| Formula | System | Method | Remark | Oxygen-17 isotropic hyperfine coupling (HFC) [MHz] | Smallest-magnitude principal value of the ¹⁷O hyperfine tensor [MHz] | ¹⁷O HFC tensor principal value of intermediate magnitude [MHz] | ¹⁷O HFC tensor principal value of greatest magnitude [MHz] |
|---|---|---|---|---|---|---|---|
| amorphous In-Ga oxide (In:Ga = 1:1) | O atom (neighbours Ga at 1.87 Å (which has 4 O), Ga at 1.92 Å (4 O), In at 2.32 Å (6 O); 1.72 Å from the defect) at an O vacancy (charge +1; the missing O was bonded to 3 Ga; nearest metals Ga at 1.8 Å, Ga at 2.0 Å, Ga at 2.5 Å, In at 3.4 Å and Ga at 3.9 Å) | HSE06 on r2SCAN geometries | not checked against measurements; a learned potential made the glass; it may ionize in a larger cell; this form is never the stable one in HSE06 | -101 | -92.0 | -93.0 | -118 |
| amorphous InGaZnO4 of low density (5.53 g/cm³) | O atom (neighbours In at 2.05 Å (which has 5 O), In at 2.05 Å (4 O), In at 2.19 Å (6 O); 3.08 Å from the defect) at an O vacancy holding one H (charge 0; as H on metal; the missing O was bonded to 2 In and 1 Zn; nearest metals In at 1.9 Å, In at 2.3 Å, Zn at 2.4 Å, In at 3.2 Å and Zn at 3.3 Å) | HSE06 on r2SCAN geometries | not checked against measurements; a learned potential made the glass; this form is never the stable one in HSE06 | -34.1 | -17.4 | -18.5 | -66.3 |
| non-crystalline In–Ga–Zn oxide with [In]:[Ga]:[Zn] = 2:1:2 | O atom (neighbours Ga at 1.84 Å (which has 3 O), In at 2.17 Å (6 O), Zn at 2.19 Å (5 O), In at 2.34 Å (6 O); 3.02 Å from the defect) at an O vacancy (charge +1; the missing O was bonded to 2 Ga and 1 Zn; nearest metals Ga at 1.7 Å, Zn at 2.0 Å, Ga at 2.3 Å, Zn at 3.0 Å and In at 3.1 Å) | HSE06 on r2SCAN geometries | not checked against measurements; a learned potential made the glass; it may ionize in a larger cell; this form is never the stable one in HSE06 | -55.7 | -44.3 | -44.8 | -78.1 |
| amorphous In-Ga oxide (In:Ga = 3:1) | O atom (neighbours Ga at 1.89 Å (which has 3 O), In at 2.17 Å (5 O), In at 2.24 Å (6 O), In at 2.26 Å (6 O); 2.8 Å from the defect) at an O vacancy (charge +1; the missing O was bonded to 2 In and 2 Ga; nearest metals Ga at 1.8 Å, Ga at 2.2 Å, In at 2.5 Å, In at 2.6 Å and In at 3.6 Å) | r2SCAN meta-GGA | not checked against measurements; a learned potential made the glass; it may ionize in a larger cell; this form is never the stable one in HSE06 | -56.6 | -49.1 | -49.3 | -71.3 |
| non-crystalline In–Ga–Zn oxide with [In]:[Ga]:[Zn] = 1:2:1 | O atom (neighbours Ga at 1.82 Å (which has 4 O), Zn at 1.89 Å (4 O), In at 2.04 Å (3 O); 3.11 Å from the defect) at an O vacancy (charge +1; the missing O was bonded to 1 In, 1 Ga and 1 Zn; nearest metals In at 1.9 Å, Zn at 2.0 Å, Ga at 2.6 Å, Ga at 3.7 Å and Ga at 3.9 Å) | HSE06 on r2SCAN geometries | not checked against measurements; a learned potential made the glass; this form is never the stable one in HSE06 | -42.4 | -31.1 | -31.6 | -64.5 |
| non-crystalline In–Ga–Zn oxide with [In]:[Ga]:[Zn] = 1:3:6 | O atom (neighbours Ga at 1.82 Å (which has 3 O), Zn at 1.88 Å (3 O), Zn at 1.90 Å (4 O); 2.79 Å from the defect) at an O vacancy (charge +1; the missing O was bonded to 2 Ga and 1 Zn; nearest metals Ga at 1.7 Å, Ga at 1.7 Å, Zn at 2.0 Å, Zn at 3.1 Å and Zn at 3.5 Å) | HSE06 on r2SCAN geometries | not checked against measurements; a learned potential made the glass; this form is never the stable one in HSE06 | -67.4 | -57.1 | -57.6 | -87.6 |
| non-crystalline In–Ga–Zn oxide with [In]:[Ga]:[Zn] = 1:1:4 | O atom (neighbours Zn at 1.97 Å (which has 5 O), In at 2.09 Å (5 O), Zn at 2.10 Å (5 O), In at 2.22 Å (5 O); 2.57 Å from the defect) at interstitial H (charge 0; as H on metal; nearest metals Zn at 1.7 Å, In at 2.0 Å, Zn at 2.7 Å, In at 2.8 Å and Zn at 3.2 Å) | r2SCAN meta-GGA | a learned potential made the glass; the structure isn't a minimum in HSE06; this form is never the stable one in HSE06 | -9.8 | 7.2 | 7.3 | -44.0 |
| amorphous Ga2O3 | O atom (neighbours Ga at 1.86 Å (which has 4 O), Ga at 1.89 Å (3 O), Ga at 1.90 Å (5 O); 2.91 Å from the defect) at an O vacancy holding one H (charge 0; as H on metal; the missing O was bonded to 3 Ga; nearest metals Ga at 1.7 Å, Ga at 1.8 Å, Ga at 1.9 Å, Ga at 3.3 Å and Ga at 3.3 Å) | LAK on r2SCAN geometries | not checked against measurements; a learned potential made the glass; this form is never the stable one in HSE06 | -53.1 | -44.1 | -44.3 | -70.9 |
| amorphous In-Zn mixed oxide with a molar In-to-Zn ratio of 1:2 | O atom (neighbours Zn at 2.02 Å (which has 4 O), Zn at 2.03 Å (4 O), In at 2.08 Å (4 O), In at 2.29 Å (6 O); 5.34 Å from the defect) at an O vacancy (charge +1; the missing O was bonded to 2 In and 2 Zn; nearest metals Zn at 2.1 Å, Zn at 2.2 Å, In at 2.3 Å, In at 2.6 Å and Zn at 3.3 Å) | r2SCAN meta-GGA | not checked against measurements; a learned potential made the glass; it may ionize in a larger cell; this form is never the stable one in HSE06 | -38.7 | -28.8 | -29.1 | -58.3 |
| non-crystalline In–Ga–Zn oxide with [In]:[Ga]:[Zn] = 1:4:1 | O atom (neighbours Ga at 1.85 Å (which has 4 O), Ga at 1.87 Å (5 O), Ga at 2.20 Å (5 O); 2.36 Å from the defect) at interstitial H (charge 0; as H on metal; nearest metals Zn at 2.0 Å, Ga at 2.1 Å, Ga at 2.6 Å, Ga at 2.9 Å and Ga at 3.2 Å) | r2SCAN meta-GGA | a learned potential made the glass; this form is never the stable one in HSE06 | -17.8 | -7.2 | -7.4 | -38.7 |
| amorphous In-Zn mixed oxide with a molar In-to-Zn ratio of 1:1 | O atom (neighbours Zn at 1.93 Å (which has 4 O), Zn at 1.94 Å (4 O), Zn at 1.97 Å (4 O), Zn at 1.98 Å (5 O); 2.41 Å from the defect) at interstitial H (charge 0; as H on metal; nearest metals Zn at 1.8 Å, Zn at 1.8 Å, In at 3.6 Å, In at 3.6 Å and Zn at 3.6 Å) | r2SCAN meta-GGA | a learned potential made the glass; this form is never the stable one in HSE06 | -48.0 | -22.0 | -23.0 | -98.0 |
| amorphous Ga-Zn mixed oxide with a molar Ga-to-Zn ratio of 1:2 | O atom (neighbours Ga at 1.87 Å (which has 4 O), Ga at 1.89 Å (4 O), Ga at 2.00 Å (4 O); 2.35 Å from the defect) at an O vacancy (charge +1; the missing O was bonded to 1 Ga and 2 Zn; nearest metals Ga at 1.7 Å, Zn at 1.9 Å, Zn at 2.3 Å, Ga at 3.0 Å and Ga at 3.5 Å) | LAK on r2SCAN geometries | not checked against measurements; a learned potential made the glass; this form is never the stable one in HSE06 | -84.0 | -69.0 | -69.0 | -115 |
| amorphous In-Ga oxide (In:Ga = 2:1) | O atom (neighbours In at 2.06 Å (which has 3 O), In at 2.08 Å (5 O), In at 2.11 Å (5 O); 4.18 Å from the defect) at an O vacancy holding one H (charge 0; as H on metal; the missing O was bonded to 2 In and 1 Ga; nearest metals Ga at 1.9 Å, In at 2.2 Å, In at 2.3 Å, In at 3.4 Å and In at 3.5 Å) | r2SCAN meta-GGA | not checked against measurements; a learned potential made the glass; this form is never the stable one in HSE06 | -58.4 | -42.0 | -42.4 | -90.8 |
| non-crystalline In–Ga–Zn oxide with [In]:[Ga]:[Zn] = 1:3:2 | O atom (neighbours Ga at 1.83 Å (which has 3 O), In at 2.07 Å (5 O), In at 2.28 Å (6 O); 3.05 Å from the defect) at an O vacancy (charge +1; the missing O was bonded to 1 In and 2 Ga; nearest metals Ga at 1.8 Å, Ga at 1.8 Å, In at 2.5 Å, Ga at 3.0 Å and Zn at 3.2 Å) | LAK on r2SCAN geometries | not checked against measurements; a learned potential made the glass; this form is never the stable one in HSE06 | -33.8 | -19.0 | -20.0 | -62.3 |
| non-crystalline In–Ga–Zn oxide with [In]:[Ga]:[Zn] = 4:2:3 | O atom (neighbours Ga at 1.81 Å (which has 3 O), Zn at 1.98 Å (4 O), In at 2.11 Å (5 O); 3.19 Å from the defect) at an O vacancy (charge +1; the missing O was bonded to 1 In, 1 Ga and 1 Zn; nearest metals Ga at 1.9 Å, Zn at 2.4 Å, In at 2.5 Å, Zn at 2.9 Å and In at 3.5 Å) | r2SCAN meta-GGA | not checked against measurements; a learned potential made the glass; it may ionize in a larger cell; this form is never the stable one in HSE06 | -62.9 | -52.4 | -53.0 | -83.3 |
| non-crystalline In–Ga–Zn oxide with [In]:[Ga]:[Zn] = 3:2:1 | O atom (neighbours Ga at 1.84 Å (which has 4 O), In at 2.15 Å (6 O), In at 2.22 Å (4 O); 5.13 Å from the defect) at an O vacancy (charge +1; the missing O was bonded to 1 In, 1 Ga and 1 Zn; nearest metals Zn at 2.1 Å, In at 2.4 Å, Ga at 2.4 Å, Ga at 2.6 Å and Zn at 3.2 Å) | HSE06 on r2SCAN geometries | not checked against measurements; a learned potential made the glass; this form is never the stable one in HSE06 | -41.3 | -26.0 | -26.3 | -71.7 |
| amorphous Ga-Zn mixed oxide with a molar Ga-to-Zn ratio of 1:5 | O atom (neighbours Ga at 1.87 Å (which has 4 O), Zn at 1.90 Å (3 O), Zn at 2.01 Å (5 O), Zn at 2.20 Å (5 O); 3.04 Å from the defect) at an O vacancy (charge +1; the missing O was bonded to 4 Zn; nearest metals Zn at 1.8 Å, Zn at 1.9 Å, Zn at 2.0 Å, Zn at 2.4 Å and Zn at 3.1 Å) | HSE06 on r2SCAN geometries | not checked against measurements; a learned potential made the glass; this form is never the stable one in HSE06 | -34.7 | -24.8 | -25.2 | -54.2 |
| amorphous Ga-Zn mixed oxide with a molar Ga-to-Zn ratio of 1:1 | O atom (neighbours Ga at 1.81 Å (which has 3 O), Zn at 1.88 Å (4 O), Zn at 1.93 Å (5 O); 2.7 Å from the defect) at an O vacancy holding one H (charge 0; as H on metal; the missing O was bonded to 2 Ga and 1 Zn; nearest metals Zn at 1.8 Å, Ga at 1.9 Å, Zn at 2.5 Å, Ga at 2.8 Å and Ga at 3.3 Å) | LAK on r2SCAN geometries | not checked against measurements; a learned potential made the glass; this form is never the stable one in HSE06 | -49.9 | -38.9 | -39.2 | -71.5 |
| amorphous In-Ga-Zn oxide (In:Ga:Zn = 5:1:3) | O atom (neighbours Ga at 1.86 Å (which has 4 O), Zn at 1.97 Å (4 O), In at 2.19 Å (5 O), In at 2.35 Å (6 O); 3.06 Å from the defect) at an O vacancy holding one H (charge 0; as H on metal; the missing O was bonded to 2 In, 1 Ga and 1 Zn; nearest metals In at 2.0 Å, In at 2.0 Å, In at 2.6 Å, In at 3.3 Å and Ga at 3.5 Å) | r2SCAN meta-GGA | not checked against measurements; a learned potential made the glass; the structure isn't a minimum in HSE06; it may ionize in a larger cell; this form is never the stable one in HSE06 | -41.0 | -33.4 | -33.4 | -56.3 |
| amorphous In-Ga mixed oxide with a molar In-to-Ga ratio of 1:2 | O atom (neighbours Ga at 1.80 Å (which has 4 O), Ga at 1.82 Å (3 O); 2.83 Å from the defect) at an O vacancy (charge +1; the missing O was bonded to 2 In and 2 Ga; nearest metals Ga at 1.7 Å, In at 2.0 Å, In at 2.4 Å, Ga at 2.5 Å and Ga at 3.4 Å) | HSE06 on r2SCAN geometries | not checked against measurements; a learned potential made the glass; this form is never the stable one in HSE06 | -16.6 | -2.2 | -2.6 | -45.0 |
| amorphous Ga-Zn mixed oxide with a molar Ga-to-Zn ratio of 2:1 | O atom (neighbours Ga at 1.87 Å (which has 4 O), Zn at 2.00 Å (4 O), Ga at 2.03 Å (5 O), Zn at 2.04 Å (6 O); 2.36 Å from the defect) at interstitial H (charge 0; as H on metal; nearest metals Zn at 1.7 Å, Ga at 1.9 Å, Ga at 2.6 Å, Zn at 2.8 Å and Ga at 3.4 Å) | LAK on r2SCAN geometries | a learned potential made the glass; the structure isn't a minimum in HSE06; this form is never the stable one in HSE06 | -40.8 | -22.0 | -22.3 | -78.1 |
| In2O3 in the amorphous phase | O atom (neighbours In at 2.04 Å (which has 4 O), In at 2.22 Å (6 O), In at 2.29 Å (6 O), In at 2.42 Å (6 O); 3.42 Å from the defect) at an O vacancy (charge +1; the missing O was bonded to 4 In; nearest metals In at 2.0 Å, In at 2.2 Å, In at 2.3 Å, In at 2.7 Å and In at 3.4 Å) | r2SCAN meta-GGA | not checked against measurements; a learned potential made the glass; it may ionize in a larger cell; this form is never the stable one in HSE06 | -21.0 | -14.4 | -14.6 | -34.0 |
| amorphous In-Ga mixed oxide with a molar In-to-Ga ratio of 1:5 | O atom (neighbours Ga at 1.82 Å (which has 4 O), Ga at 2.04 Å (4 O), Ga at 2.05 Å (4 O); 1.6 Å from the defect) at an O vacancy (charge +1; the missing O was bonded to 3 Ga; nearest metals Ga at 1.5 Å, Ga at 1.9 Å, Ga at 2.1 Å, Ga at 3.2 Å and Ga at 3.5 Å) | HSE06 on r2SCAN geometries | not checked against measurements; a learned potential made the glass; this form is never the stable one in HSE06 | -141 | -124 | -125 | -173 |
| non-crystalline In–Ga–Zn oxide with [In]:[Ga]:[Zn] = 3:1:2 | O atom (neighbours Zn at 1.83 Å (which has 3 O), In at 2.07 Å (6 O), In at 2.08 Å (5 O); 2.52 Å from the defect) at an O vacancy holding two H (charge +1; as two H on metals; the missing O was bonded to 2 In, 1 Ga and 1 Zn; nearest metals In at 2.1 Å, In at 2.1 Å, Ga at 2.3 Å, Zn at 2.8 Å and Ga at 3.3 Å) | HSE06 on r2SCAN geometries | a learned potential made the glass; this form is never the stable one in HSE06 | -14.7 | 8.9 | 9.2 | -62.3 |